First-principles data

| formula | system | method | remark | Rh 3d5/2 binding energy (referenced to the Fermi level, calibrated to one measured line) [eV] | Rh 3d5/2 core-level shift with respect to the substrate line [eV] |
|---|---|---|---|---|---|
| adsorbate-free Rh(111) | surface Rh atom (bonded to 9 Rh, and to C and Ni of the adsorbate; 0.1 Å above the adsorbate-free surface's top heavy atom) beside the adsorbed product of the step Ni(CO)4 → Ni(CO)3* + CO*, adsorption density 1.01 nm⁻² | RPBE ΔSCF on r²SCAN+rVV10 geometries | its lab check passed, but had no case like this; the product may have lower forms | 306.91 | -0.31 |